Task: estimate the HSE06 hybrid DFT result for K2AgRhCl6 (space group Fm-3m).
Answer: mean atomic volume 25.4 Å^3/atom

Task: estimate the DFT (PBEsol) result for CrNi6Sn (space group P4/mmm) (+2% axial strain in the [001] direction).
Answer: strain energy Es 2.371 meV per atom and uniaxial stress (tension positive) 3.494 GPa

Task: estimate the OFR2 result for ZrPdGe (space group Pnma).
Answer: heat of formation -0.93 eV atom⁻¹

Task: estimate the PET-OMat-S (machine-learned potential) result for Hf3Co4Ga (space group P4/mmm).
Answer: stiffness matrix element C44 70.25 GPa, polycrystalline Poisson's ratio ν (Hill average) 0.306, polycrystalline longitudinal sound velocity 4.452 km/s, polycrystalline transverse sound velocity 2.356 km/s and Debye characteristic temperature from elastic data 318.9 K

Q: What does DFT (PBEsol) give for Mg2Pt9Ir (space group P4/mmm) (remark: doubtful)?
A: The net magnetic moment μ is 0.07 μ_B/atom.

Q: What does DFT-LDA give for InSnTe2 (space group P4/mmm)?
A: The electronic density of states near the Fermi level (within about 0.2 eV) is 0.441 states/eV per atom and the average vF is 5.730 10⁵ m/s.

Task: estimate the DFT (PBEsol) result for Ag3TeSe4 (space group Cmmm) (+1% axial strain in the [001] direction).
Answer: strain energy Es 0.358 meV per atom and uniaxial stress (tension positive) 0.537 GPa

Q: What does r2SCAN+rVV10 give for Na3CrBr6 (space group P-31c)?
A: The net magnetic moment μ is 0.30 μ_B/atom.